Simulation summary

According to PET-OMat-S (machine-learned potential), ordered In$_{0.25}$Al$_{0.75}$P$_{0.5}$Sb$_{0.5}$ [R3m, No. 160] (+1.5% (0001) biaxial strain) has an atomic volume of 27.3 Å³/atom.